hexagonal TaB2, +0.75% biaxial strain in the (0001) plane / LAK / electronic DOS in a window of about ±0.4 eV centered on the Fermi energy: 0.310 states/eV per atom
In2Ga9GeAs12 (space group P3m1), middle pair / PBEsol / energy of the pair relative to the two isolated defects: 0.120 eV
CuPt-ordered InGaSb2 (space group R3m), (11-20) surface, 8.9 Å film / HSE06 / electron affinity (EA): 3.7 eV
orthorhombic ordered Mg0.5Zn0.5O(100) surface (space group Pmmn), 6.1 Å thick layer / revTPSS (remark: doubtful: it includes the strain energy of another functional's geometry) / surface energy: 1.2 J/m²
hexagonal Ti6BGa2 (space group P-62m) / PBEsol / cell volume per atom: 15 Å3/atom
1T-PtSe2 (space group P-3m1), H_i^{0}, 27-site supercell, μ_Pt at the Pt-rich limit / PBE+D3(BJ) / formation energy E_f: 0.9 eV
tetragonal AgCoAl(100) surface (space group I4mm), 5.8 Å thick layer / r²SCAN / electronic DOS in a window of about ±0.2 eV centered on the Fermi energy: 0.903 states/eV per atom
Heusler LiNi2Sn(110) surface, 6.4 Å thick layer / PBE / work function Φ: 4.1 eV
ZrTiSe4 (space group P2/m) / LDA (remark: doubtful: it includes the strain energy of another functional's geometry) / enthalpy of formation: -1.2 eV per atom
cubic Li2AgGe(110) surface (space group Fm-3m), 6.6 Å thick layer / PBEsol / work function Φ: 3.9 eV
monoclinic HfZrGe2O8 (space group C2), V_O^{0} (site 2 of 2), 24-atom host supercell / r²SCAN / calculated width of the largest electronic gap close to E_F: 3.149 eV / calculated occupied-unoccupied gap: 3.149 eV
Al2O3, (0001) thin film, ca. 9 Å thick, outermost aluminum exchanged for indium / SCAN / electron affinity (EA): 2.3 eV